Q: What does GGA-PBE give for a (10-10)-oriented NbC surface in #194 (10.7 Å thick film)?
A: The density of states within about 0.2 eV of the Fermi energy is 0.490 states/eV per atom.

Q: What does r2SCAN+SOC give for a (100)-oriented Ru2SrAs2 surface in #139 (8.3 Å thick film)?
A: The density of states within about 0.2 eV of the Fermi energy is 0.756 states/eV per atom.

Task: estimate the GGA-PBEsol result for VTa2C3 in #71.
Answer: Debye characteristic temperature from elastic data 648.6 K

Task: estimate the revPBE result for a (110)-oriented zinc-blende FeN surface in #216 (9.0 Å thick film) (remark: doubtful).
Answer: vacuum work function 4.71 eV

Task: estimate the GGA-PBE result for a neutral Ag monovacancy in AgCa in #63 (periodic cell with 24 atoms).
Answer: density of states within about 0.4 eV of the Fermi energy 0.586 states/eV per atom

Q: What does GGA-PBE give for a (11-20)-oriented hexagonal antiperovskite Ba3NSb surface in #194 (15.2 Å thick film)?
A: The average nearest-neighbor distance is 2.842 angstrom, the extent of the slab's atomic coordinates along the surface normal is 14.51 angstrom and the min. internuclear distance is 2.540 angstrom.

Task: estimate the GGA-PBE result for Pb3SiGe2C6 in P31m.
Answer: harmonic mean of the directional hole effective masses 0.148 m0, Voigt–Reuss–Hill shear modulus 88.08 GPa, Hill-averaged Young's modulus 213.0 GPa, ω_max(Γ) of the simulation cell 757.2 1/cm and mixing energy relative to PbSiC2 and PbGeC2 in the P3m1 structure -5.496 meV atom⁻¹

Task: estimate the HSE06@PBE result for a neutral O monovacancy (site 3 of 4) in Zr2PbBaO6 in #38 (periodic cell with 30 atoms).
Answer: calculated energy gap between occupied and unoccupied states 2.587 eV

Task: estimate the GGA-PBEsol result for a (100)-oriented Si3GeSn2 surface in #119 (4.1 Å layer with hydrogen surface passivation).
Answer: film thickness t between the outermost non-hydrogen atom centers 2.270 angstrom and minimum pair distance r_min (H atoms omitted) 2.379 angstrom

Q: What does PET-OMat-S (machine-learned potential) give for Ni2FeBi3S8 in #166?
A: The ΔEf is -0.18 eV per atom.

Task: estimate the HSEsol result for a sheet of GeSb2SeTe3 in R3m (1 layer) (remark: doubtful).
Answer: electron affinity (EA) 4.20 eV

Q: What does optB88-vdW give for a (010)-oriented ordered Sn0.25Si0.75 surface in #42 (14.5 Å layer with hydrogen surface passivation)?
A: The electron affinity (EA) is 3.90 eV.

Task: estimate the GGA-PBE result for a (10-10)-oriented CdPbTe2 surface in #166 (3.9 Å thick film).
Answer: electron affinity (EA) 4.10 eV

Experiment gives bulk MgSe (zinc blende, F-43m) a band gap of 4.05 eV (300 K).
Task: estimate the HSE06@PBE result for a (110)-oriented zinc-blende MgSe surface in #216 (8.4 Å thick film).
Answer: calculated VBM–CBM gap 3.72 eV

Q: What does LDA give for a Bi-on-Te substitution (next to 3 Cd and 1 Mn) in MnCd3Te4 in #25 (1/16 substitution)?
A: The cell spin magnetic moment is 1 Bohr magnetons and the maximum site-projected spin moment is 4.633 Bohr magnetons.

Q: What does GGA-PBE give for a neutral As monovacancy (next to 1 As, 2 Os and 1 Ru) in RuOsAs4 in #10 (periodic cell with 24 atoms) (remark: doubtful)?
A: The cell spin magnetic moment is 0.238 Bohr magnetons and the maximum site-projected spin moment is 0.030 Bohr magnetons.

Task: estimate the LDA result for a Sn-on-Sb substitution in Ge2SbGaTe4Se in #156 (1/4 substitution) (remark: doubtful).
Answer: substitution energy E_sub -0.17 eV

Q: What does GGA-PBE give for the (010) surface of Nb3TiO8 in Cmmm (10.4 Å film)?
A: The average nearest-neighbor distance is 1.959 angstrom, the extent of the slab's atomic coordinates along the surface normal is 9.526 angstrom and the min. internuclear distance is 1.830 angstrom.

Q: What does SCAN give for a neutral O interstitial in AlB2-type HfB2 in P6/mmm (24-atom cell)?
A: The density of states within about 0.4 eV of the Fermi energy is 0.131 states/eV per atom.

Q: What does LDA give for the (010) surface of TiSnO4 in Cmmm (13.4 Å film)?
A: The specific surface energy is 0.95 J m-2.

Task: estimate the optB88-vdW result for a N-on-C substitution (5-fold site) in Al3InC3 in #187 (N doping level: 8.33%).
Answer: density of states within about 0.4 eV of the Fermi energy 0.208 states/eV per atom

When K (bcc, Im-3m) is measured, the mean surface energy is 0.149 J/m².
Q: What does WC give for the (001) surface of K in Im-3m (15.6 Å film) (remark: doubtful: it includes the strain energy of another functional's geometry)?
A: The specific surface energy is 0.12 J m-2.

Q: What does GGA-PBE give for Si8GeC5Sn2 in #156 (remark: doubtful: the cell and its end members may not have kept one structure)?
A: The mixing energy relative to Si4Ge3Sn and Si4C3Sn in the P3m1 structure is 29.29 meV atom⁻¹.

Task: estimate the r²SCAN result for CdAs2 in #98.
Answer: volume 25.4 Å³/atom